| formula | system | functional | remark | log₁₀ of the barrier-crossing rate (s⁻¹ per free site) from the gas phase at 25 °C and 1 Torr | log₁₀ of the barrier-crossing rate (s⁻¹ per free site) from the gas phase at 250 °C and 1 Torr | log₁₀ of the barrier-crossing rate (s⁻¹ per free site) from the gas phase at 600 °C and 1 Torr | log₁₀ of the surface reaction rate constant k (s⁻¹) from the adsorbed state at 25 °C | log₁₀ of the surface reaction rate constant k (s⁻¹) from the adsorbed state at 250 °C |
|---|---|---|---|---|---|---|---|---|
| amorphous SiO2 bearing 2.1 trimethylsiloxy groups and 2.1 OH groups per nm² | etch step (*O)3Si(OH) + HCl(g) → (*O)3SiCl + H2O(g) (HCl replacing OH), at the Si that starts bonded to O at 1.60, O at 1.61, O at 1.62 and O at 1.65 Å, whose 1.62 Å bond breaks, 1.45 nm² cell | transition-state theory on HSE06-D3(BJ)//r2SCAN+rVV10 with a CCSD(T) cluster correction | r2SCAN+rVV10 missed its lab check on barriers; one patch of a glass that a learned potential made; one site of one small amorphous model | -19.5 | -10.2 | -5.2 | -12.8 | -2.1 |